triclinic C6H12Cl2HgN4O3 [P-1, No. 2]
functional: DFT-LDA
remark: doubtful: it includes the strain energy of another functional's geometry
formation energy from the elements: -0.6 eV atom⁻¹